{"formula": "polar Pca2₁ HfO2 with cation-site fractions of 12.5% Ga and 12.5% Ta", "case": "unstressed, disorder represented by a single Hf24Ga4Ta4O64 quasirandom cell", "xc": "DFT (r2SCAN)", "remark": "not checked against measurements; the polar phase is strongly distorted", "computed bandgap energy (counting any defect levels) [eV]": 4.26}
{"formula": "Pca2₁ ZrO2 with 6.25% Te on the cation sites", "case": "unstressed, disorder represented by a single Zr30Te2O64 quasirandom cell", "xc": "hybrid DFT (HSE06)", "remark": "not checked against measurements", "computed bandgap energy (counting any defect levels) [eV]": 4.48}